First-principles data

When regular Si-Si bond + 2 H, near the SiO2/Si0.75Ge0.25(001) interface (Si0.75Ge0.25 strained to Si) (1.6 angstroms inside the Si0.75Ge0.25 from interface 1) is calculated with HISS (remark: one site in one model; shallow levels aren't counted; includes a wider rearrangement of the stack; its depth differs with its charge), the defect charge q stable over the whole Si0.75Ge0.25 bandgap is 0.00 e.